Computed values

crystal, system, functional, transition level above valence band (+3/+2) [eV], transition level below conduction band (+3/+2) [eV], transition level above valence band (+2/+1) [eV], transition level below conduction band (+2/+1) [eV], transition level above valence band (+1/0) [eV], transition level below conduction band (+1/0) [eV]
rock-salt MgO, interstitial Ag atom, r2SCAN with HSE06 band edges, 0.45, 6.09, 1.15, 5.39, 5.65, 0.89